gallium arsenide (GaAs), tin atom occupying an arsenic lattice site
functional: DD-RSH-CAM
remark: a charge may not be stable; this method missed its lab check on levels
emission FWHM at 300 K for electron capture in charge state 0: 0.28 eV

cubic Zn₄SeS₃ (P4̄3m, No. 215), iridium atom occupying a zinc lattice site, alloy with an ordered atomic arrangement
functional: hybrid DFT (HSE06)
emission FWHM at 300 K for electron capture in charge state +1: 0.35 eV

cubic Ga₃AlP₄ (P4̄3m, No. 215), silver atom occupying an aluminum lattice site, alloy with an ordered atomic arrangement
functional: DD-RSH-CAM
emission FWHM at 300 K for electron capture in charge state -1: 0.25 eV

tetragonal MgZnSe₂ (P4̄m2, No. 115), iridium atom occupying a magnesium lattice site, alloy with an ordered atomic arrangement
functional: hybrid DFT (HSE06)
emission FWHM at 300 K for electron capture in charge state +1: 0.36 eV

Zn2SnO4 (P4122), Re on Zn's site, on the 4a site with 6 O neighbours at a mean 2.13 Å
functional: hybrid DFT (HSE06)
emission FWHM at 300 K for electron capture in charge state +3: 0.71 eV

YAG (YAG), chromium in an interstitial position
functional: DD-RSH-CAM
remark: a lower state may be missing; this method missed its lab check on levels
photoluminescence linewidth at 300 K for recombination of a valence-band hole with the defect in charge state +2: 0.92 eV

monoclinic GaAl₇N₈ (Cm, No. 8), cerium atom occupying a gallium lattice site, alloy with an ordered atomic arrangement
functional: DD-RSH-CAM
remark: not checked against measurements
photoluminescence linewidth at 300 K for recombination of a valence-band hole with the defect in charge state 0: 0.65 eV

zinc blende boron phosphide (F4̄3m, No. 216), palladium atom occupying a boron lattice site
functional: hybrid DFT (HSE06)
emission FWHM at 300 K for electron capture in charge state +1: 0.23 eV

alpha-GeSe (Pnma), interstitial Ru
functional: DD-RSH-CAM
remark: a lower state may be missing; a charge may not be stable; this method missed its lab check on levels
photoluminescence linewidth at 300 K for recombination of a valence-band hole with the defect in charge state 0: 0.29 eV

hafnon (hafnium silicate), lead atom occupying a hafnium lattice site
functional: hybrid DFT (HSE06)
remark: a charge may not be stable
photoluminescence linewidth at 300 K for recombination of a valence-band hole with the defect in charge state -1: 0.73 eV

zinc blende boron arsenide, silver atom occupying a boron lattice site
functional: DD-RSH-CAM
emission FWHM at 300 K for electron capture in charge state 0: 0.21 eV

InAl3As4 (P-43m), Ni on In's site, an ordered alloy
functional: hybrid DFT (HSE06)
remark: this method missed its lab check on levels
photoluminescence linewidth at 300 K for recombination of a valence-band hole with the defect in charge state -2: 0.22 eV

cubic Mg₃CdTe₄ (P4̄3m, No. 215), gold atom occupying a magnesium lattice site, alloy with an ordered atomic arrangement
functional: DD-RSH-CAM
remark: this method missed its lab check on levels
emission FWHM at 300 K for electron capture in charge state 0: 0.28 eV

1T-hafnium disulfide, cobalt atom occupying a hafnium lattice site
functional: DD-RSH-CAM
remark: a charge may not be stable; this method missed its lab check on levels
emission FWHM at 300 K for electron capture in charge state -1: 0.33 eV

zircon (ZrSiO₄), ruthenium atom occupying a silicon lattice site
functional: hybrid DFT (HSE06)
photoluminescence linewidth at 300 K for recombination of a valence-band hole with the defect in charge state -1: 0.69 eV

cubic Al₈SbAs₇ (F4̄3m, No. 216), ruthenium in an interstitial position, alloy with an ordered atomic arrangement
functional: DD-RSH-CAM
remark: a lower state may be missing; this method missed its lab check on levels
emission FWHM at 300 K for electron capture in charge state +1: 0.23 eV

luzonite-type Ga₃AlAs₄, platinum atom occupying a gallium lattice site, alloy with an ordered atomic arrangement
functional: DD-RSH-CAM
emission FWHM at 300 K for electron capture in charge state 0: 0.24 eV

C-type lanthanum oxide, ruthenium in an interstitial position
functional: hybrid DFT (HSE06)
remark: a lower state may be missing; this method missed its lab check on levels
emission FWHM at 300 K for electron capture in charge state +3: 0.60 eV

cubic Al₄Sb₃As (P4̄3m, No. 215), bismuth atom occupying an aluminum lattice site, alloy with an ordered atomic arrangement
functional: DD-RSH-CAM
emission FWHM at 300 K for electron capture in charge state +1: 0.18 eV

aluminum antimonide (AlSb), vanadium atom occupying an aluminum lattice site
functional: hybrid DFT (HSE06)
remark: this method missed its lab check on levels
photoluminescence linewidth at 300 K for recombination of a valence-band hole with the defect in charge state -1: 0.22 eV

rutile GeO2 (P42/mnm), Rh on Ge's site
functional: hybrid DFT (HSE06)
photoluminescence linewidth at 300 K for recombination of a valence-band hole with the defect in charge state -1: 0.61 eV

2H-molybdenum ditelluride (P6₃/mmc, No. 194), hydrogen in an interstitial position
functional: DD-RSH-CAM
remark: this method missed its lab check on levels
photoluminescence linewidth at 300 K for recombination of a valence-band hole with the defect in charge state 0: 0.33 eV

monoclinic Al₇BN₈ (Cm, No. 8), tantalum in an interstitial position, alloy with an ordered atomic arrangement
functional: DD-RSH-CAM
remark: a lower state may be missing; the guest may have taken a host atom's site; this method missed its lab check on levels
photoluminescence linewidth at 300 K for recombination of a valence-band hole with the defect in charge state +2: 0.62 eV

magnesium aluminate spinel, silver atom occupying a magnesium lattice site
functional: DD-RSH-CAM
remark: this method missed its lab check on levels
emission FWHM at 300 K for electron capture in charge state 0: 0.78 eV

Ga7AlAs8 (F-43m), interstitial Ru, an ordered alloy
functional: hybrid DFT (HSE06)
remark: a lower state may be missing; this method missed its lab check on levels
emission FWHM at 300 K for electron capture in charge state +1: 0.21 eV

gallium phosphide (GaP), platinum atom occupying a gallium lattice site
functional: hybrid DFT (HSE06)
emission FWHM at 300 K for electron capture in charge state 0: 0.22 eV

monoclinic ScAl₇N₈ (Cm, No. 8), lithium atom occupying a scandium lattice site, alloy with an ordered atomic arrangement
functional: DD-RSH-CAM
emission FWHM at 300 K for electron capture in charge state -1: 0.65 eV

cubic MgZn₃Se₄ (P4̄3m, No. 215), scandium atom occupying a zinc lattice site, alloy with an ordered atomic arrangement
functional: DD-RSH-CAM
remark: this method missed its lab check on levels
photoluminescence linewidth at 300 K for recombination of a valence-band hole with the defect in charge state 0: 0.33 eV

InAlP2 (P-4m2), W on In's site
functional: DD-RSH-CAM
photoluminescence linewidth at 300 K for recombination of a valence-band hole with the defect in charge state 0: 0.28 eV

cubic InAl₃P₄ (P4̄3m, No. 215), palladium atom occupying an aluminum lattice site, alloy with an ordered atomic arrangement
functional: hybrid DFT (HSE06)
emission FWHM at 300 K for electron capture in charge state 0: 0.27 eV

cubic MgZn₇Se₈ (F4̄3m, No. 216), bismuth atom occupying a magnesium lattice site, alloy with an ordered atomic arrangement
functional: DD-RSH-CAM
photoluminescence linewidth at 300 K for recombination of a valence-band hole with the defect in charge state 0: 0.42 eV

zinc selenide (ZnSe), rhodium atom occupying a zinc lattice site
functional: hybrid DFT (HSE06)
photoluminescence linewidth at 300 K for recombination of a valence-band hole with the defect in charge state -1: 0.34 eV